Task: estimate the rev-vdW-DF2 result for the reaction AlH2(iPr-amd)* → AlH2* + iPr-amd* on Al-terminated Ni2Al3(10-11) (iPr-amd: N,N'-diisopropylacetamidinate).
Answer: Al-N distance in the transition state (breaking bond) 2.68 Å, magnitude of the transition state's imaginary frequency (rigid slab) 73 cm-1, net Bader charge on the adsorbate in the transition state -0.89 e and zero-point correction to the forward barrier 0.03 eV